Simulation summary

Compound	Space group	System	measured	Theory	Result
monoclinic Ca<sub>5</sub>MgSTe<sub>5</sub>	No. 8	-	-	HSE06 hybrid DFT	cell parameter a 7.650 Å; unit-cell parameter b 13.13 Å; c-axis lattice parameter 7.633 Å; mass density 4.129 g/cm³; mean nearest-neighbour distance 2.946 Å; β angle of the conventional unit cell 110.2 °
hexagonal niobium monosulfide (NbS)	No. 187	+0.75% uniaxial strain parallel to [1-100]	unstrained NbS (WC type, P-6m2): a = 3.32, c = 3.23 Å (S-poor, in equilibrium with Nb, X-ray powder diffraction)	r2SCAN meta-GGA	cell parameter a 3.317 Å; c-axis lattice parameter 3.308 Å; mass density 6.614 g/cm³; mean nearest-neighbour distance 2.526 Å; shortest bond length from S to its first coordination sphere 2.526 Å; longest S bond length in the first coordination shell 2.530 Å